| Compound | Symmetry | Case | Theory | Remark | Surface energy [J/m2] | experimental value |
|---|---|---|---|---|---|---|
| ZnMg5O6 | C2/m | (100) slab, 19.0 Å film | GGA-PBEsol | - | 1.00 | - |
| Nb2C | P-3m1 | (11-20) surface, 6.3 Å film | PET-MAD-S 1.6 (machine-learned potential) | - | 3.30 | - |
| ZrHfSi2 | Pmc21 | (010) slab, 15.9 Å film | BLYP | doubtful: it includes the strain energy of another functional's geometry | 1.81 | - |
| InLiTe2 | P3m1 | (11-20) slab, 4.5 Å film | GGA-PBEsol | - | 0.23 | - |
| VAuZn2 | P4/mmm | (110) surface, 7.7 Å film | PW91 | doubtful: it includes the strain energy of another functional's geometry | 1.18 | - |
| vacancy-ordered double perovskite Cs2SnCl6 | Fm-3m | (111) surface, 6.2 Å film | r²SCAN | - | 0.08 | - |
| rock-salt SrS | Fm-3m | (001) surface, 14.8 Å film | r²SCAN | doubtful: it includes the strain energy of another functional's geometry | 0.43 | - |
| CoCu | P2/m | (001) surface, 22.3 Å film | GGA-PBEsol | - | 1.97 | - |
| HfTa2Ge2Si4 | C222 | (001) surface, 13.4 Å film | optB86b-vdW | doubtful: it includes the strain energy of another functional's geometry | 2.73 | - |
| MnCoP2 | Pmn21 | (010) slab, 15.3 Å film | PET-OMat-S (machine-learned potential) | - | 2.23 | - |
| HfZr4N5 | I4/m | (001) surface, 6.8 Å film | GGA-PBEsol | - | 1.62 | - |
| ferroelectric TaLiO3 | - | (11-20) slab, 5.1 Å film | GGA-PBE | - | 1.05 | - |
| TiVGe4 | F222 | (110) surface, 8.6 Å film | rSCAN | doubtful: it includes the strain energy of another functional's geometry | 1.47 | - |
| AlGaNAs | P3m1 | (11-20) slab, 5.4 Å film | GGA-PBEsol | - | 0.47 | - |
| CoMnCaP2 | I-4m2 | (100) slab, 3.8 Å film | rev-vdW-DF2 | doubtful: it includes the strain energy of another functional's geometry | 1.98 | - |
| Pd2CoMn | Pmmm | (110) slab, 6.7 Å film | PET-OMat-S (machine-learned potential) | - | 1.46 | - |
| AuHf2 | I4/mmm | (001) slab, 11.6 Å film | SevenNet-l3i5 (machine-learned potential) | - | 2.00 | - |
| rocksalt MgO | - | (001) slab, 6.3 Å film | rSCAN | doubtful: it includes the strain energy of another functional's geometry | 1.11 | surface energy = 1.15 J/m² (rock-salt, (001) face) |
| TiVGe2Si2 | F222 | (110) surface, 6.2 Å film | GGA-PBEsol | - | 1.89 | - |
| B2 ScAg | Pm-3m | (110) surface, 4.9 Å film | PW91 | - | 1.24 | - |
| Mo2WN3 | P-6m2 | (11-20) slab, 7.1 Å film | GGA-PBE | doubtful: it includes the strain energy of another functional's geometry | 1.87 | - |
| Al2O3 | Pbcn | (010) slab, 9.6 Å film | rigid-ion Morse (force field) | - | 3.15 | Al2O3 (phase not stated): mean surface energy = 0.905 J/m² (face) |
| Ti2CN | P-3m1 | (11-20) slab, 9.0 Å film | optB88-vdW | doubtful: it includes the strain energy of another functional's geometry | 3.25 | - |
| MgSiAs2 | P3m1 | (11-20) slab, 4.0 Å film | PET-OMat-S (machine-learned potential) | - | 0.27 | - |